According to PBEsol, cubic Sc2O3 (space group Ia-3, cubic) (lattice parameters set to Y2O3 values) (remark: doubtful) has a directional harmonic mean hole mass ⟨1/mh*⟩⁻¹ of 1.290 m0.

According to PBEsol, orthorhombic Zn3CaO4 (space group Pmm2, orthorhombic) (remark: doubtful: it relaxed to a cell whose proportions differ from the given one's by over 8%) has a directional harmonic mean hole mass ⟨1/mh*⟩⁻¹ of 4.142 m0 and an energy difference ΔE with respect to the I-42m ordered configuration of 12.34 meV atom⁻¹.

At the LDA level, orthorhombic NbAlO4 (space group Cmmm, orthorhombic) shows a directional harmonic mean hole mass ⟨1/mh*⟩⁻¹ of 1.601 m0, a G_Hill of 123.8 GPa, an E_VRH of 316.6 GPa, a ν_VRH of 0.279 and a polycrystalline longitudinal elastic wave velocity vl of 8.947 km/s.

At the PBE level, tetragonal ordered Mg0.5Zn0.5O (space group P4/mmm, tetragonal) shows a directional harmonic mean hole mass ⟨1/mh*⟩⁻¹ of 0.742 m0.

At the LDA level, Ge2SSe (space group Pmn21) (-1% biaxial strain in the (010) plane) shows a directional harmonic mean hole mass ⟨1/mh*⟩⁻¹ of 0.263 m0.

At the rev-vdW-DF2 level, rhombohedral B6N5P (space group R32, rhombohedral) (under 4 GPa pressure) shows a directional harmonic mean hole mass ⟨1/mh*⟩⁻¹ of 0.447 m0.

At the RPBE level, PbBi2SnO6 (space group R3) shows a directional harmonic mean hole mass ⟨1/mh*⟩⁻¹ of 1.305 m0.

At the PBE level, monoclinic Hf2ZrSiO8 (space group P2, monoclinic) shows a directional harmonic mean hole mass ⟨1/mh*⟩⁻¹ of 2.192 m0.

At the PBEsol level, Ga5AlP3As3 (space group Cm) shows a directional harmonic mean hole mass ⟨1/mh*⟩⁻¹ of 0.171 m0.

According to LDA, monoclinic Bi2SiWO8 (space group Pm, monoclinic) has a directional harmonic mean hole mass ⟨1/mh*⟩⁻¹ of 1.207 m0.

According to r2SCAN, rhombohedral TiBi2SrO6 (space group R32, rhombohedral) has a directional harmonic mean hole mass ⟨1/mh*⟩⁻¹ of 0.570 m0.

At the PBE level, monoclinic TiZr2HfO8 (space group Pm, monoclinic) (biaxial ε∥ = -1.5%, (001) plane) shows a directional harmonic mean hole mass ⟨1/mh*⟩⁻¹ of 3.232 m0, a ΔE vs. the undeformed cell of 2.722 meV atom⁻¹ and an average in-plane stress (σxx + σyy)/2 (tensile > 0) of -1.440 GPa.

According to r2SCAN, pyrite-type PtP2 (space group Pa-3, cubic) ((001) in-plane biaxial strain of +3%, no out-of-plane cell relaxation) (remark: doubtful) has a directional harmonic mean hole mass ⟨1/mh*⟩⁻¹ of 0.227 m0.

At the LDA level, rhombohedral Al2BiScO6 (space group R3, rhombohedral) shows a directional harmonic mean hole mass ⟨1/mh*⟩⁻¹ of 1.641 m0.

At the GLLB-SC level, tetragonal MgKCsSe2 (space group P-4m2, tetragonal) (under 4.5 GPa pressure) (remark: doubtful) shows a directional harmonic mean hole mass ⟨1/mh*⟩⁻¹ of 1.346 m0.

At the PW91 level, Na2CO3 (space group C2/m) (remark: doubtful) shows a directional harmonic mean hole mass ⟨1/mh*⟩⁻¹ of 3.048 m0.